DFT results

electron-induced dipolar dissociation of gaseous SbOBr3 into Br⁻ and rearranged SbOBr2⁺ by r2SCAN-D4//ωB97X-D3(BJ) (remark: not checked against measurements) => thermochemical threshold energy at 0 K 7.72 eV
W/1H-WSe2 free-standing monolayer with a four-Se vacancy cluster made of two adjacent empty columns (one W atom) by r2SCAN+rVV10 (remark: this method missed its lab check) => binding energy (at its deepest site, against the free atom, positive if bound) 6.23 eV, energy relative to the free atom (at the transition state for passing through) -5.10 eV, energy relative to bulk W (at its deepest site) 2.13 eV, energy relative to bulk W (at the transition state for passing through) 3.26 eV, energy relative to an adatom on the pristine sheet (at its deepest site) -5.05 eV, energy relative to an adatom on the pristine sheet (at the transition state for passing through) -3.92 eV
S-substituted InAs (F-43m, 1.56% S occupancy on the As site, 2.8×10²⁰ cm⁻³), regular array of uncharged dopant atoms, r2SCAN+rVV10-optimized cell of the undoped host, spin-orbit effects omitted by TASK on r2SCAN geometries (remark: not checked against measurements) => Fermi level above the conduction band edge (undoped host with as many electrons in rigid bands) 1.131 eV, density of states at the Fermi level (undoped host with as many electrons in rigid bands) 1.2e+21 per eV per cm³
reaction Mo(cyclo[C(CHCH3)CHCHCHCHCH])(PhEt)* → Mo(PhEt)* + cyclo[C(CHCH3)CHCHCHCHCH]* on Mo(111), PhEt: ethylbenzene by r2SCAN+rVV10//rev-vdW-DF2 (remark: this method puts whole depositions too far uphill) => reaction energy (each species adsorbed separately) -0.33 eV
unsupported (100) nanosheet comprising 2 cationic layers of orthorhombic Pca21-ZrO2, polar axis along c, clean surfaces by r2SCAN+rVV10 (remark: not checked against measurements; the film left that phase as it relaxed, and what it became depends on the search) => mean cation Bader charge in cation layer 1 (counted from the surface, mean of both faces) 2.60 e
gaseous FeOBr⁺, quintet, cation of: bromooxoiron by ωB97X-D3(BJ) => zero-point energy 0.098 eV
TiBe (Pm-3m), r2SCAN structure by LAK + Boltzmann transport with a constant mean free path (remark: the same calculation in r2SCAN missed its lab check) => apparent carrier density from the size of the mean Hall coefficient at 295 K 0.476 ×10²² cm⁻³, Hall mobility at 295 K per nm of mean free path 4.49 cm²/(V s)
W2N (I4_1/amd, no. 141), tantalum diffusion by exchange with a vacancy, W-site substitutional–vacancy pair, vacancy also on the W site by r²SCAN (remark: this method missed its lab check; may be off by 1 eV or more, as the host rearranges round the W vacancy; the host's order may not be its lowest; the ideal crystal is unstable in this method; a lower path may be missing) => activation energy of diffusion at a fixed vacancy concentration 4.72 eV
an interstitial O2 molecule in amorphous In-Ga-Zn oxide (In:Ga:Zn = 2:3:1), charge 0, as a triplet O2 molecule, with O bonded to no metal, and O bonded to no metal by r²SCAN (remark: a learned potential made the glass) => O-O bond length 1.204 Å, highest harmonic wavenumber of the defect's atoms, with the host held 1596 cm-1, mean Bader charge of that O -0.05 e
isolated Mo adatom on single-layer WS2 by transition-state theory on r2SCAN+rVV10 (remark: this method missed its lab check on barriers; functionals disagree on its spin; only a scale, as the barrier is under 3 kT) => rate per path of hopping in the easiest direction (100 °C) 1.6e+11 s⁻¹, rate per path of hopping in the easiest direction (250 °C) 3.3e+11 s⁻¹, rate per path of hopping in the easiest direction (400 °C) 4.9e+11 s⁻¹
a-In-Zn-O (cation ratio In:Zn = 1:1), O atom (bonded to 3 In and 1 Zn; 3.63 Å from the defect) at an O vacancy (charge 0; the missing O was bonded to 4 In; nearest metals In at 1.7 Å, In at 2.2 Å, In at 2.3 Å, In at 2.6 Å and Zn at 3.1 Å) by r²SCAN (remark: such values missed their lab check; a learned potential made the glass; includes a lasting rearrangement of the glass) => quadrupole coupling C_Q of ¹⁷O 2.36 MHz, field-gradient asymmetry η 0.58
single Cu adatom on Cu(111) with 25% of the surface-layer atoms replaced by Ir by r2SCAN+rVV10 (remark: not checked against measurements; the added element's arrangement is assumed) => hopping diffusion barrier in the easiest direction 0.291 eV
InGaZnO4 (amorphous, quench rate = 3 K/ps), O atom (bonded to 1 In and 2 Ga; 3.32 Å from the defect) at interstitial H (charge -1; as a hydroxyl; nearest metals Ga at 2.4 Å, Ga at 2.5 Å, Zn at 2.5 Å, Ga at 2.8 Å and In at 2.8 Å) by HSE06 on r2SCAN geometries (remark: such values missed their lab check; a learned potential made the glass; the structure isn't a minimum in HSE06; metals trap two of the electrons, and in HSE06 such forms are almost never as stable as charge +1; includes a lasting rearrangement of the glass) => quadrupole coupling C_Q of ¹⁷O 5.31 MHz
the aqueous cleavage of the Si-N bond of Si(OH)2F-NHSiH3 (a cluster model of silicon nitride) by OH⁻, 3 further explicit waters, etchant at 1 mol/L, associative path by PBE0-D3(BJ)/SMD//B3LYP-D4 (remark: this method missed its lab check) => Gibbs energy of the fourth transition state relative to the separated reactants (Si-N breaks, 25 °C) 4.6 kJ/mol, Gibbs energy of the product complex relative to the separated reactants (25 °C) -50.9 kJ/mol
aqueous cleavage of the B-O bond of B(OH)2-OSi(OH)3 (a cluster model of borosilicate glass) by OH⁻ with N(CH3)4⁺, 3 more waters included explicitly, 1 mol dm⁻³ etchant with its components already associated, proceeds associatively by LC-ωPBE-D3(BJ)/SMD//B3LYP-D4 (remark: this method missed its lab check) => Gibbs energy barrier at 25 °C (largest rise from the reactants or any minimum reached first) 38.1 kJ/mol, log10 of the Eyring rate per bond in s⁻¹ (25 °C, 1 mol/L of preassociated etchant) 6.1
reaction of adsorbed cyclo[CCH(O)CHCHCH] with adsorbed O to adsorbed cyclo[CCCH(O)CHCH] and OH on Ru(10-15) by harmonic transition-state theory on r2SCAN+rVV10//rev-vdW-DF2 (remark: the same calculation in rev-vdW-DF2 missed its lab check on barriers) => log10 of the forward rate constant in s⁻¹ (200 °C, per site at unit coverages) -2.4, log10 of the forward rate constant in s⁻¹ (300 °C, per site at unit coverages) 0.3, log10 of the forward rate constant in s⁻¹ (400 °C, per site at unit coverages) 2.2, log10 of the backward rate constant in s⁻¹ (300 °C, per site at unit coverages) 1.4